We ran r2SCAN+rVV10 on the band of the Al-C stretch of CH3 bonded to Al (one mode per cell) at the reacting site before the step AlMe2* → AlMe* + Me* (earlier: AlMe3 monomer dissociates at its bond to Me) on bare ruthenium (0001) substrate (lateral cell size 1.0 nm²) (remark: one Me had left the Al atom beforehand, which the equation doesn't show; other bonds also changed, which the equation doesn't show) and found that its mean length of the stretching bonds is 1.952 Å and its Cartesian force constant between the bond's two atoms (along the bond) is 11.8 eV/Å².

When the reaction Rh(hfac)(CO)2* → Rh(hfac)(CO)* + CO* on Rh(211) precovered with 1.1 hfac per nm² (1.78 nm² cell, hfac: hexafluoroacetylacetonate) is calculated with RPBE//rev-vdW-DF2 (remark: it binds differently on the clean surface), the energy of the transition state less that on the clean surface, both relative to the gas is 1.67 eV.